DFT results

Q: What does MACE-MPA-0+D3(BJ) (machine-learned potential) give for lead hafnium titanium oxide (Pb₃Hf₂TiO₉) (No. 6)?
A: The formation energy from the elements is -2.7 eV atom⁻¹.

Q: What does LAK give for ordered Zr₀.₅Hf₀.₅S₂ (No. 166) (remark: doubtful: it includes the strain energy of another functional's geometry)?
A: The formation energy from the elements is -1.5 eV atom⁻¹.

Task: estimate the DFT (PBEsol) result for ordered Hf₀.₅Ti₀.₅GeO₄ (No. 121).
Answer: formation energy from the elements -2.4 eV atom⁻¹

Q: What does DFT (PBEsol) give for lead scandium niobium oxide (Pb₂ScNbO₆) (No. 38)?
A: The formation energy from the elements is -2.4 eV atom⁻¹.